{"compound": "NbSiC2", "space_group": "P-4m2, tetragonal", "method": "PET-OMat-S (machine-learned potential)", "min. optical phonon freq. at Γ (imag. as negative) [1/cm]": 203.0}
{"compound": "NiCr2Se4", "space_group": "Fd-3m, cubic", "method": "PET-OMat-S (machine-learned potential)", "min. optical phonon freq. at Γ (imag. as negative) [1/cm]": 86.88}
{"compound": "tungsten(IV) selenide", "system": "ultrathin sheet, in-plane strain: +1%, biaxial", "method": "DFT (r2SCAN)", "min. optical phonon freq. at Γ (imag. as negative) [1/cm]": 171.8}
{"compound": "TiAl2", "space_group": "Cmmm", "system": "-3.6% biaxial strain in the (001) plane, other dimensions held", "method": "PET-OMAD-S (machine-learned potential)", "min. optical phonon freq. at Γ (imag. as negative) [1/cm]": 239.4}
{"compound": "hafnium(IV) oxide", "space_group": "P42/nmc, tetragonal", "system": "at p = 5 GPa", "method": "DFT (PBE)", "min. optical phonon freq. at Γ (imag. as negative) [1/cm]": 86.08, "relative permittivity εr (electronic contribution, averaged over directions)": 5.050, "observed": "HfO2 (phase not stated) at ambient pressure: electronic permittivity = 4 (refractive index squared)"}
{"compound": "2H-Si0.5Ge0.5", "system": "under uniaxial strain of -0.75% in the [1-100] direction", "method": "DFT (PBEsol)", "min. optical phonon freq. at Γ (imag. as negative) [1/cm]": 67.61}
{"compound": "IrCo2", "space_group": "C2/m, monoclinic", "method": "MACE-MPA-0 (machine-learned potential)", "min. optical phonon freq. at Γ (imag. as negative) [1/cm]": 98.62}
{"compound": "cubic rhenium(VI) oxide", "system": "under uniaxial strain of +1% in the [001] direction", "method": "DFT (PBE)", "min. optical phonon freq. at Γ (imag. as negative) [1/cm]": 329.2}
{"compound": "HfMoN", "space_group": "Pm, monoclinic", "method": "PET-OMat-S (machine-learned potential)", "min. optical phonon freq. at Γ (imag. as negative) [1/cm]": 76.53}
{"compound": "Co4AlGe", "space_group": "P-6m2, hexagonal", "method": "SevenNet-l3i5 (machine-learned potential)", "min. optical phonon freq. at Γ (imag. as negative) [1/cm]": -107.7}
{"compound": "ordered HfS1.25Se0.5Te0.25", "space_group": "Cm, monoclinic", "method": "PET-OMat-S (machine-learned potential)", "min. optical phonon freq. at Γ (imag. as negative) [1/cm]": 45.41}
{"compound": "WGeSi", "space_group": "I4mm, tetragonal", "method": "PET-MAD-S 1.6 (machine-learned potential)", "min. optical phonon freq. at Γ (imag. as negative) [1/cm]": 187.9}
{"compound": "Hf3Ti2NbN6", "space_group": "Amm2, orthorhombic", "method": "PET-OMat-S (machine-learned potential)", "min. optical phonon freq. at Γ (imag. as negative) [1/cm]": 94.39}
{"compound": "BiAlO2Te", "space_group": "I4mm, tetragonal", "method": "DFT (LDA)", "min. optical phonon freq. at Γ (imag. as negative) [1/cm]": 79.42}
{"compound": "scandium orthoaluminate", "space_group": "Cm, monoclinic", "method": "DFT (PBEsol)", "min. optical phonon freq. at Γ (imag. as negative) [1/cm]": 22.81, "relative permittivity εr (electronic contribution, averaged over directions)": 4.062, "directionally averaged long-wavelength refractive index": 2.015}
{"compound": "PdPt2Ni9", "space_group": "P4/mmm, tetragonal", "method": "PET-OMat-S (machine-learned potential)", "min. optical phonon freq. at Γ (imag. as negative) [1/cm]": 79.76}
{"compound": "ordered GaTe0.25Se0.5S0.25", "space_group": "P3m1, trigonal", "system": "(0001)-plane biaxial strain: -4.5%", "method": "PBE+D3(BJ)", "min. optical phonon freq. at Γ (imag. as negative) [1/cm]": 19.82}
{"compound": "ordered Sc0.25In0.25Al0.5N", "space_group": "I-4, tetragonal", "method": "PET-OMAD-S (machine-learned potential)", "min. optical phonon freq. at Γ (imag. as negative) [1/cm]": 170.7}
{"compound": "In3Br2I", "space_group": "P-6m2, hexagonal", "method": "SevenNet-0 (machine-learned potential)", "min. optical phonon freq. at Γ (imag. as negative) [1/cm]": 15.43}
{"compound": "YPb3", "space_group": "Pm-3m, cubic", "system": "in the CaPb3 lattice", "method": "DFT (PBEsol)", "min. optical phonon freq. at Γ (imag. as negative) [1/cm]": 62.95}
{"compound": "rock-salt TiN", "space_group": "Fm-3m", "system": "+0.75% biaxial strain in the (110) plane", "method": "DFT (PBE)", "min. optical phonon freq. at Γ (imag. as negative) [1/cm]": 482.9}
{"compound": "α-PbO2-type silicon(IV) oxide", "method": "DFT (PBE)", "min. optical phonon freq. at Γ (imag. as negative) [1/cm]": 336.3, "relative permittivity εr (electronic contribution, averaged over directions)": 3.539, "directionally averaged long-wavelength refractive index": 1.881, "observed": "SiO2 (quartz): refractive index = 1.544 (at 589 nm, single tabulated index); SiO2 (α-quartz, P3121): electronic permittivity = 2.4"}
{"compound": "marcasite-type ruthenium diantimonide", "method": "vdW-DF-C09", "min. optical phonon freq. at Γ (imag. as negative) [1/cm]": 88.94}
{"compound": "layered alpha-lithium aluminium oxide", "system": "(0001)-plane biaxial strain: +2.4%", "method": "DFT (PBE)", "min. optical phonon freq. at Γ (imag. as negative) [1/cm]": 206.4, "relative permittivity εr (electronic contribution, averaged over directions)": 3.148}
{"compound": "Mg2PBr", "space_group": "P-6m2", "method": "MACE-MPA-0+D3(BJ) (machine-learned potential)", "min. optical phonon freq. at Γ (imag. as negative) [1/cm]": 76.26}
{"compound": "wurtzite mercury(II) telluride", "space_group": "P63mc, hexagonal", "system": "(11-20)-plane biaxial strain: +1.5%", "method": "PBE+D3(BJ)", "min. optical phonon freq. at Γ (imag. as negative) [1/cm]": 16.80}
{"compound": "P2MnFeO6", "space_group": "R3m, rhombohedral", "method": "PET-OMat-S (machine-learned potential)", "min. optical phonon freq. at Γ (imag. as negative) [1/cm]": -76.56}
{"compound": "YAg2", "space_group": "I4/mmm, tetragonal", "system": "applied [110]–[001] shear of +0.75%", "method": "MACE-MPA-0 (machine-learned potential)", "min. optical phonon freq. at Γ (imag. as negative) [1/cm]": 95.46}
{"compound": "CdHgZnS3", "space_group": "P3m1, trigonal", "method": "PET-OMat-S (machine-learned potential)", "min. optical phonon freq. at Γ (imag. as negative) [1/cm]": 29.42}
{"compound": "Ba2ZrTiO6", "space_group": "Fm-3m", "system": "+1% biaxial strain in the (001) plane", "method": "rigid-ion Morse (force field)", "min. optical phonon freq. at Γ (imag. as negative) [1/cm]": 118.0}
{"compound": "cotunnite (plumbous chloride)", "space_group": "Pnma, orthorhombic", "system": "(010)-plane biaxial strain: +2.4%", "method": "DFT (PBEsol)", "min. optical phonon freq. at Γ (imag. as negative) [1/cm]": 18.34, "relative permittivity εr (electronic contribution, averaged over directions)": 5.055, "directionally averaged long-wavelength refractive index": 2.248, "observed": "unstrained PbCl2 (Pnma): electronic permittivity = 4.5 (square of refractive index); unstrained PbCl2 (cotunnite, Pnma): refractive index = 2.2172 (at 589 nm)"}
{"compound": "GeHf2O6", "space_group": "C222, orthorhombic", "method": "MACE-MPA-0 (machine-learned potential)", "min. optical phonon freq. at Γ (imag. as negative) [1/cm]": -65.77}